Crystal & System & Theory & Remark & Result \\
\hline
amorphous indium zinc oxide with an atomic In:Zn ratio of 1:2 & O atom (bonded to 4 Zn; 3.45 Å from the defect) at interstitial H (charge -1; as H on metal; nearest metals Zn at 1.7 Å, Zn at 1.8 Å, In at 2.9 Å, Zn at 3.0 Å and Zn at 3.2 Å) & r²SCAN & such values missed their lab check; a learned potential made the glass; usually not the lowest form at this charge & ¹⁷O QCC (C_Q) 1.61 MHz; asymmetry parameter of the nuclear quadrupole interaction 0.49 \\
amorphous indium gallium oxide with an atomic In:Ga ratio of 1:5 & O atom (bonded to 3 Ga; 3.87 Å from the defect) at interstitial H (charge +1; as a hydroxyl; nearest metals Ga at 2.5 Å, Ga at 2.6 Å, In at 2.7 Å, Ga at 3.2 Å and Ga at 3.4 Å) & r²SCAN & such values missed their lab check; a learned potential made the glass; includes a lasting rearrangement of the glass & ¹⁷O QCC (C_Q) 6.41 MHz; asymmetry parameter of the nuclear quadrupole interaction 0.12 \\
amorphous gallium zinc oxide with an atomic Ga:Zn ratio of 1:5 & O atom (bonded to 1 Ga and 3 Zn; 3.69 Å from the defect) at an O vacancy holding two H (charge +2; as one H on metal and a hydroxyl; the missing O was bonded to 1 Ga and 3 Zn; nearest metals Ga at 1.7 Å, Zn at 2.1 Å, Zn at 2.1 Å, Zn at 2.3 Å and Zn at 3.4 Å) & r²SCAN & such values missed their lab check; a learned potential made the glass & ¹⁷O QCC (C_Q) 2.35 MHz; asymmetry parameter of the nuclear quadrupole interaction 0.73 \\
amorphous In-Ga-Zn-O (In:Ga:Zn = 2:1:3) & O atom (bonded to 2 Ga and 1 Zn at 1.84 to 1.98 Å), melt-quench model no. 3, without defects & HSE06 on r²SCAN geometries & such values missed their lab check; a learned potential made the glass & ¹⁷O QCC (C_Q) 5.06 MHz \\
amorphous Ga-Zn oxide (Ga:Zn = 2:1) & O atom (bonded to 2 Ga and 2 Zn; 3.05 Å from the defect) at interstitial H (charge -1; as a hydroxyl; nearest metals Ga at 2.3 Å, Zn at 2.4 Å, Ga at 2.5 Å, Ga at 2.5 Å and Zn at 2.7 Å) & HSE06 on r²SCAN geometries & such values missed their lab check; a learned potential made the glass; metals trap two of the electrons; includes a lasting rearrangement of the glass & ¹⁷O QCC (C_Q) 2.63 MHz \\
amorphous indium zinc oxide with an atomic In:Zn ratio of 5:1 & O atom (bonded to 2 In and 1 Zn; 2.88 Å from the defect) at an O vacancy (charge 0; the missing O was bonded to 2 In and 1 Zn; nearest metals In at 1.2 Å, In at 2.1 Å, Zn at 2.2 Å, Zn at 3.1 Å and In at 3.4 Å) & r²SCAN & such values missed their lab check; a learned potential made the glass; the sign means little, as η is near 1 & ¹⁷O QCC (C_Q) -4.03 MHz; asymmetry parameter of the nuclear quadrupole interaction 0.94 \\
amorphous In-Ga-Zn-O (In:Ga:Zn = 3:2:1) & O atom (bonded to 3 In and 1 Zn at 2.09 to 2.39 Å), melt-quench model no. 6, without defects & r²SCAN & such values missed their lab check; a learned potential made the glass; the sign means little, as η is near 1 & ¹⁷O QCC (C_Q) -2.53 MHz; asymmetry parameter of the nuclear quadrupole interaction 0.96 \\
amorphous In-Ga-Zn oxide (In:Ga:Zn = 10:1:1) & O atom (bonded to 2 In and 1 Ga; 3.43 Å from the defect) at interstitial H (charge -1; as a hydroxyl; nearest metals In at 2.5 Å, In at 2.6 Å, In at 2.7 Å, In at 2.7 Å and In at 3.0 Å) & LAK on r²SCAN geometries & such values missed their lab check; a learned potential made the glass; it may ionize in a larger cell; metals trap two of the electrons, and in HSE06 such forms are almost never as stable as charge +1; includes a lasting rearrangement of the glass & ¹⁷O QCC (C_Q) -4.83 MHz \\
amorphous indium zinc oxide with an atomic In:Zn ratio of 1:3 & O atom (bonded to 1 In and 3 Zn; 3.03 Å from the defect) at interstitial H (charge +1; as a hydroxyl; nearest metals Zn at 2.4 Å, In at 2.5 Å, Zn at 2.5 Å, In at 2.6 Å and Zn at 3.0 Å) & HSE06 on r²SCAN geometries & such values missed their lab check; a learned potential made the glass & ¹⁷O QCC (C_Q) -2.11 MHz \\
amorphous gallium zinc oxide with an atomic Ga:Zn ratio of 5:1 & O atom (bonded to 2 Ga and 1 Zn; 2.94 Å from the defect) at an O vacancy (charge 0; the missing O was bonded to 2 Ga and 1 Zn; nearest metals Ga at 1.6 Å, Ga at 1.7 Å, Zn at 2.6 Å, Ga at 3.0 Å and Ga at 3.3 Å) & r²SCAN & such values missed their lab check; a learned potential made the glass & ¹⁷O QCC (C_Q) 4.93 MHz; asymmetry parameter of the nuclear quadrupole interaction 0.23 \\
amorphous indium gallium oxide with an atomic In:Ga ratio of 1:2 & O atom (bonded to 3 Ga at 1.83 to 2.04 Å), melt-quench model no. 8, without defects & r²SCAN & such values missed their lab check; a learned potential made the glass & ¹⁷O QCC (C_Q) 4.82 MHz; asymmetry parameter of the nuclear quadrupole interaction 0.26 \\
amorphous In-Ga-Zn-O (In:Ga:Zn = 2:3:1) & O atom (bonded to 1 In and 2 Ga at 1.83 to 2.04 Å), melt-quench model no. 6, without defects & HSE06 on r²SCAN geometries & such values missed their lab check; a learned potential made the glass & ¹⁷O QCC (C_Q) 4.81 MHz \\
amorphous In-Ga-Zn-O (In:Ga:Zn = 1:3:6) & O atom (bonded to 4 Zn; 3.32 Å from the defect) at interstitial H (charge -1; as H on metal; nearest metals Zn at 1.6 Å, Zn at 1.8 Å, Ga at 2.5 Å, Zn at 3.1 Å and In at 3.2 Å) & HSE06 on r²SCAN geometries & such values missed their lab check; a learned potential made the glass; usually not the lowest form at this charge & ¹⁷O QCC (C_Q) 2.71 MHz \\
amorphous InGaZnO4 (cooled at 3 K/ps) & O atom (bonded to 1 In, 1 Ga and 2 Zn; 3.75 Å from the defect) at interstitial H (charge -1; as H on metal; nearest metals In at 1.8 Å, Zn at 2.5 Å, Ga at 2.9 Å, In at 3.1 Å and Ga at 3.1 Å) & HSE06 on r²SCAN geometries & such values missed their lab check; a learned potential made the glass; usually not the lowest form at this charge; includes a lasting rearrangement of the glass; the sign means little, as η is near 1 & ¹⁷O QCC (C_Q) -3.35 MHz \\
amorphous In-Ga-Zn oxide (In:Ga:Zn = 1:4:1) & O atom (bonded to 2 Ga and 1 Zn; 2.60 Å from the defect) at an O vacancy holding one H (charge -1; as H on metal; the missing O was bonded to 1 In and 2 Ga; nearest metals Ga at 1.8 Å, Ga at 2.0 Å, In at 2.5 Å, Zn at 3.3 Å and Ga at 3.4 Å) & r²SCAN & such values missed their lab check; a learned potential made the glass; it may ionize in a larger cell; metals trap two of the electrons, and in HSE06 such forms are almost never as stable as charge +1 & ¹⁷O QCC (C_Q) 5.36 MHz; asymmetry parameter of the nuclear quadrupole interaction 0.53 \\
amorphous indium gallium oxide with an atomic In:Ga ratio of 3:1 & O atom (bonded to 4 In; 3.14 Å from the defect) at an O vacancy holding two H (charge +2; as one H on metal and a hydroxyl; the missing O was bonded to 4 In; nearest metals In at 2.2 Å, In at 2.2 Å, In at 2.2 Å, In at 2.7 Å and In at 3.8 Å) & HSE06 on r²SCAN geometries & such values missed their lab check; a learned potential made the glass; the sign means little, as η is near 1 & ¹⁷O QCC (C_Q) 1.88 MHz \\
amorphous indium zinc oxide with an atomic In:Zn ratio of 2:1 & O atom (bonded to 2 In and 2 Zn; 3.50 Å from the defect) at interstitial H (charge -1; as H on metal; nearest metals Zn at 1.6 Å, Zn at 1.7 Å, In at 2.9 Å, In at 3.3 Å and Zn at 3.6 Å) & HSE06 on r²SCAN geometries & such values missed their lab check; a learned potential made the glass; usually not the lowest form at this charge; includes a lasting rearrangement of the glass & ¹⁷O QCC (C_Q) 1.50 MHz \\
amorphous In-Ga-Zn-O (In:Ga:Zn = 1:1:2) & O atom (bonded to 1 In and 2 Zn; 3.84 Å from the defect) at an O vacancy (charge 0; the missing O was bonded to 1 In and 2 Zn; nearest metals Zn at 1.9 Å, Zn at 2.0 Å, Ga at 2.7 Å, In at 2.7 Å and Zn at 3.5 Å) & HSE06 on r²SCAN geometries & such values missed their lab check; a learned potential made the glass & ¹⁷O QCC (C_Q) 4.90 MHz \\
amorphous indium zinc oxide with an atomic In:Zn ratio of 1:5 & O atom (bonded to 1 In and 3 Zn; 2.68 Å from the defect) at an O vacancy holding one H (charge -1; as H on metal; the missing O was bonded to 1 In and 3 Zn; nearest metals Zn at 1.6 Å, Zn at 1.9 Å, In at 2.1 Å, Zn at 2.5 Å and Zn at 3.1 Å) & LAK on r²SCAN geometries & such values missed their lab check; a learned potential made the glass; it may ionize in a larger cell; metals trap two of the electrons, and in HSE06 such forms are almost never as stable as charge +1 & ¹⁷O QCC (C_Q) 1.90 MHz \\
amorphous In-Ga-Zn oxide (In:Ga:Zn = 3:1:1) & O atom (bonded to 3 In and 1 Zn; 3.02 Å from the defect) at an O vacancy (charge 0; the missing O was bonded to 3 In and 1 Zn; nearest metals In at 2.0 Å, In at 2.1 Å, Zn at 2.5 Å, In at 2.7 Å and Zn at 2.9 Å) & HSE06 on r²SCAN geometries & such values missed their lab check; a learned potential made the glass; it may ionize in a larger cell & ¹⁷O QCC (C_Q) 2.65 MHz \\
amorphous Ga-Zn oxide (Ga:Zn = 1:1) & O atom (bonded to 2 Ga and 1 Zn; 2.80 Å from the defect) at an O vacancy (charge +2; the missing O was bonded to 3 Ga; nearest metals Ga at 1.8 Å, Ga at 2.2 Å, Ga at 2.5 Å, Zn at 2.9 Å and Zn at 3.8 Å) & r²SCAN & such values missed their lab check; a learned potential made the glass; includes a lasting rearrangement of the glass & ¹⁷O QCC (C_Q) 4.27 MHz; asymmetry parameter of the nuclear quadrupole interaction 0.84 \\
amorphous indium gallium oxide with an atomic In:Ga ratio of 2:1 & O atom (bonded to 3 In; 3.75 Å from the defect) at interstitial H (charge -1; as a hydroxyl; nearest metals Ga at 2.4 Å, In at 2.5 Å, In at 2.7 Å, In at 2.9 Å and In at 3.0 Å) & r²SCAN & such values missed their lab check; a learned potential made the glass; the structure isn't a minimum in HSE06; it may ionize in a larger cell; metals trap two of the electrons, and in HSE06 such forms are almost never as stable as charge +1 & ¹⁷O QCC (C_Q) 5.71 MHz; asymmetry parameter of the nuclear quadrupole interaction 0.20 \\
amorphous gallium zinc oxide with an atomic Ga:Zn ratio of 1:2 & O atom (bonded to 2 Ga and 1 Zn; 2.29 Å from the defect) at an O vacancy (charge +2; the missing O was bonded to 3 Zn; nearest metals Zn at 1.8 Å, Zn at 1.9 Å, Ga at 3.0 Å, Ga at 3.1 Å and Ga at 3.2 Å) & r²SCAN & such values missed their lab check; a learned potential made the glass; includes a lasting rearrangement of the glass & ¹⁷O QCC (C_Q) 4.83 MHz; asymmetry parameter of the nuclear quadrupole interaction 0.22 \\
amorphous In-Ga-Zn-O (In:Ga:Zn = 1:3:2) & O atom (bonded to 1 In, 1 Ga and 2 Zn; 2.83 Å from the defect) at an O vacancy (charge +2; the missing O was bonded to 2 In and 1 Ga; nearest metals In at 2.2 Å, Ga at 2.8 Å, In at 3.0 Å, Zn at 3.2 Å and Ga at 3.3 Å) & r²SCAN & such values missed their lab check; a learned potential made the glass & ¹⁷O QCC (C_Q) 1.56 MHz; asymmetry parameter of the nuclear quadrupole interaction 0.27 \\